Computed values

rev-vdW-DF2 predicts that TaBiSn2O6 in Pmm2, no. 25 has an electron band mass of 0.61 m_e.
PBEsol+D3 gives AlIn6As7 in R3m, no. 160 a cell volume per atom of 27.4 Å^3/atom.
DFT-r2SCAN gives TiHf3O8 in I-42m, no. 121 (-2.4% axial strain in the [110] direction) a unit cell dimension a of 4.996 Å, a c-axis lattice parameter of 10.36 Å, a crystallographic density D_x of 9.143 g/cm^3, an average nearest-neighbour interatomic distance of 1.968 Å, a minimum first-shell coordination distance d_min of O of 1.840 Å and a maximum first-shell O–neighbour separation r_max of 2.242 Å.
In experiments on SiC (P63mc), the Young's modulus is 480 GPa (4H, single crystal, 298 K, p-type layer, doubly-clamped beams, resonant beam frequency), the C11 is 502 GPa (hexagonal (4H, 6H), single crystal, one value given for both 4H and 6H), the C12 is 95 GPa (hexagonal (4H, 6H), single crystal, one value given for both 4H and 6H) and the C13 is 52 GPa (4H, 300 K). In experiments on SiC (hexagonal (α)), the shear modulus is 192 GPa (ceramic, 293 K, high purity, hot-pressed powder). DFT-PBE gives 4H-silicon carbide (initial symmetry P63mc) a Hill shear modulus of 185.8 GPa, a Young's modulus (Voigt–Reuss–Hill average) of 432.0 GPa, an elastic tensor component C11 of 487.1 GPa, an elastic tensor component C12 of 104.4 GPa and an elastic tensor component C13 of 51.31 GPa.
B3LYP predicts that ZnCdO2 in Pmc2_1, no. 26 (+3% axial strain in the [001] direction) has a computed electronic band gap of 1.86 eV.
In the lab, SrSe (B1, Fm-3m) at ambient pressure shows a = 6.226 Å. In the lab, SrSe (rock-salt, Fm-3m) at ambient pressure shows a density of 4.53 g/cm³ (calculated density). DFT-r2SCAN gives rock-salt strontium selenide in Fm-3m, no. 225 (under 2 GPa pressure) a unit cell dimension a of 6.193 Å, a crystallographic density D_x of 4.659 g/cm^3, an average nearest-neighbour interatomic distance of 3.096 Å, a minimum first-shell coordination distance d_min of Sr of 3.096 Å, a maximum first-shell Sr–neighbour separation r_max of 3.096 Å and a (V − V_0)/V_0 of -3.995 %.
PBE+D3(BJ) predicts that Ga3InSe3S in P3m1, no. 156 (+0.5% axial strain in the [0001] direction) has a lowest Γ-point phonon frequency excluding acoustic modes (imaginary reported as negative) of 18.03 cm⁻¹.
DFT-r2SCAN gives Hf2Ti3C2N3 in R3m, no. 160 (+2.4% biaxial (0001) strain at constant perpendicular cell length) an electronic density of states near the Fermi level (within about 0.2 eV) of 0.281 states/eV per atom, an E_strain of 24.66 meV/atom and a direction-averaged in-plane stress σ_ip (positive for tension) of 14.74 GPa.